{"formula": "pristine Mo(110)", "case": "surface Mo atom (bonded to 10 Mo, and to B and Cl of the adsorbate; level with the adsorbate-free surface's top heavy atom; one of 2 alike) beside the adsorbed product of the step BCl3 → BCl2* + Cl*, adsorption density 0.89 nm⁻²", "xc": "r²SCAN ΔSCF on r²SCAN+rVV10 geometries", "remark": "its lab check passed, but had no case like this; the product may have lower forms", "Mo 3d5/2 core-electron binding energy (CEBE) from EF on a scale anchored to one measured line [eV]": 227.76, "Mo 3d5/2 binding energy shift relative to the substrate peak [eV]": -0.14, "Mo 3d5/2 CLS in the initial-state approximation, relative to the substrate peak [eV]": -0.03, "screening component of the substrate-referenced molybdenum 3d5/2 binding-energy shift [eV]": -0.11}